Calculated properties

crystal  symmetry  theory  cell volume per atom [A^3/atom]
S2 Sn1 Te2 Zr1  P$\bar{3}$m1, no. 164  rev-vdW-DF2  27.3
As2 Sb1 Sn1  R3m, no. 160  LDA  24.0